Computed values

| formula | symmetry | method | result |
|---|---|---|---|
| Ru2Mg4LiH13 | P63/mmc | r2SCAN | mean Bader basin volume (Li) 3.8 Å³; mean Bader basin volume (Mg) 5.7 Å³; mean Bader basin volume (Ru) 18.2 Å³; mean Bader basin volume (H) 8.4 Å³ |
| Pt3Ir2 | R-3m | r2SCAN | elastic constant (C11) 491 GPa; elastic constant (C12) 233 GPa; elastic constant (C13) 214 GPa; elastic constant (C33) 457 GPa; elastic constant (C44) 77.3 GPa; elastic constant (C14) -20.4 GPa |